First-principles data

r2SCAN gives B2 CoSi (+3.6% biaxial strain in the (111) plane) an electronic DOS in a window of about ±0.2 eV centered on the Fermi energy of 0.331 states/eV per atom, a mean Fermi speed of 3.489 10⁵ m/s, a near-EF spin polarization of -39.46 %, a maximum site-projected spin moment of 0.964 μ_B, an elastic strain energy of 29.00 meV atom⁻¹ and a mean in-plane stress σ∥ (positive = tensile) of 11.38 GPa.

RPBE gives Y2CN (space group R-3m) an electronic DOS in a window of about ±0.2 eV centered on the Fermi energy of 0.696 states/eV per atom and a mean Fermi speed of 3.605 10⁵ m/s.

revPBE predicts that orthorhombic TaBiSe4 (space group Cmmm, No. 65) has an electronic DOS in a window of about ±0.2 eV centered on the Fermi energy of 0.218 states/eV per atom.

r2SCAN gives hexagonal MoN (space group P6_3/mmc, No. 194) (+1.6% biaxial strain in the (10-10) plane) an electronic DOS in a window of about ±0.2 eV centered on the Fermi energy of 0.382 states/eV per atom.

r2SCAN gives tetragonal Sb2IrCoO6 (space group P4mm, No. 99) an electronic DOS in a window of about ±0.2 eV centered on the Fermi energy of 0.543 states/eV per atom, a near-EF spin polarization of -68.92 % and a maximum site-projected spin moment of 2.702 μ_B.

PBEsol gives tetragonal NiTiSi2 (space group P4/mmm, No. 123) (+1.5% biaxial strain in the (010) plane) an electronic DOS in a window of about ±0.2 eV centered on the Fermi energy of 0.515 states/eV per atom and a mean Fermi speed of 4.162 10⁵ m/s.

PW91 gives NaLuAl4 (space group Pm) (on the lattice of NaScAl4) an electronic DOS in a window of about ±0.2 eV centered on the Fermi energy of 0.431 states/eV per atom.

r2SCAN gives monoclinic CoMnSb2As2 (space group Pm, No. 6) an electronic DOS in a window of about ±0.2 eV centered on the Fermi energy of 0.355 states/eV per atom, a near-EF spin polarization of -37.65 % and a maximum site-projected spin moment of 2.893 μ_B.

PBEsol predicts that WAlN2 (space group P3m1) has an electronic DOS in a window of about ±0.2 eV centered on the Fermi energy of 0.679 states/eV per atom and a mean Fermi speed of 2.413 10⁵ m/s.

optB88-vdW predicts that merenskyite (PdTe2) (+2.25% shear strain between [1-100] and [0001]) has an electronic DOS in a window of about ±0.2 eV centered on the Fermi energy of 0.530 states/eV per atom, an elastic strain energy of -0.365 meV atom⁻¹ and a shearing stress of 0.196 GPa.

PBEsol gives HfNbSi4 (space group Amm2) an electronic DOS in a window of about ±0.2 eV centered on the Fermi energy of 0.442 states/eV per atom.

PBE gives CaAgGaSb2 (space group P3m1) an electronic DOS in a window of about ±0.2 eV centered on the Fermi energy of 0.279 states/eV per atom.